compound  space group  method  surface energy per unit area [J/m²]
Cl4Cu2Zn (110)  I-42m  r²SCAN  0.19